Ti3Ni3GeSi2 (P-62m) | PET-OMat-S (machine-learned potential) (remark: without LO-TO splitting) | highest-frequency Γ mode without LO–TO splitting 406 cm-1
Ta3Cr5 (P4/mmm, tetragonal) | HISS+SOC | average volume per atom 13.9 Å³ per atom
CdBiSbF8 (Cm, monoclinic), on the lattice of MgBiSbF8 | HSE06+BSE | exciton binding energy (lowest direct state) 0.998 eV | E_opt (first bright exciton) 4.835 eV | refractive index at 589 nm including excitonic effects 1.879
CaCdSe2 (R-3m, rhombohedral) | HSE06 | theoretical Eg 2.53 eV
Co3NiTe8 (R-3, rhombohedral) | r2SCAN | E_form -0.13 eV per atom
Au2HgTe2 (Pmmn) | r2SCAN | lowest zone-center optical phonon frequency (negative if imaginary) 18.79 cm-1
NbWAl (Fmm2, orthorhombic) | HSE06 | average volume per atom 16.4 Å³ per atom
rocksalt calcium telluride, +4.5% biaxial strain in the (110) plane, other dimensions held | HSE06 | theoretical lowest direct bandgap 3.214 eV
Pd3O8 (R-3, rhombohedral) | HSE06 | N(E) within ~0.4 eV of EF 0.265 states/eV per atom
Ca2Co3Au (R-3m, rhombohedral), -1% biaxial strain in the (10-10) plane | r2SCAN (remark: without LO-TO splitting) | highest-frequency Γ mode without LO–TO splitting 240 cm-1
CaLaPdAg (Amm2) | PBEsol+SOC | N(E) within ~0.2 eV of EF 0.711 states/eV per atom | average band velocity magnitude at EF 3.949 10⁵ m/s
SrCdIn2Ge (I4mm, tetragonal) | HSE06 | E_form -0.30 eV per atom
ordered Sn0.5Si0.5 (F-43m, cubic) | WC | theoretical Eg 0.42 eV
CsRbTe (F-43m, cubic) | LDA | stiffness matrix element C44 4.35 GPa | Poisson's ratio (Voigt–Reuss–Hill average) 0.362 | vL (polycrystal) 2.478 km s⁻¹ | transverse sound velocity vt of the polycrystalline aggregate 1.152 km s⁻¹ | Debye temperature from elastic wave velocities 104.7 K
V4SiC2S (P-6m2, hexagonal) | PET-OMat-S (machine-learned potential) | E_form -0.66 eV per atom
ordered ZnS0.6Te0.4 (C2, monoclinic), -1.5% uniaxial strain along [010] | PBEsol (remark: without LO-TO splitting) | highest-frequency Γ mode without LO–TO splitting 314 cm-1
NbMoRhAl5 (Pmm2, orthorhombic) | HSE06 | N(E) within ~0.2 eV of EF 0.426 states/eV per atom
CoIrGe2 (Pmn21, orthorhombic) | r2SCAN-L | average volume per atom 14.8 Å³ per atom
γ-titanium aluminide (P4/mmm, tetragonal), -3% uniaxial strain along [001] | optB88-vdW | N(E) within ~0.2 eV of EF 0.912 states/eV per atom | average band velocity magnitude at EF 3.633 10⁵ m/s | elastic strain energy 4.450 meV atom⁻¹ | longitudinal stress in uniaxial tension (+) or compression (−) -2.687 GPa
GaAl6P2As5 (R3m) | PBEsol | theoretical lowest direct bandgap 1.507 eV
ScGaAl2N4 (R3m), +2.25% biaxial strain in the (0001) plane, other dimensions held | HSE06 | theoretical Eg 3.61 eV
CaZnO2 (R-3m, rhombohedral) | rigid-ion Morse (force field) (remark: doubtful: it relaxed to a cell whose proportions differ from the given one's by over 8%) | average volume per atom 16.6 Å³ per atom
BaFeTeO6 (P312, trigonal) | HSE06 | net magnetic moment μ 0.22 μ_B/atom
MgYZn2Pb (I-4m2, tetragonal) | WC | N(E) within ~0.2 eV of EF 0.253 states/eV per atom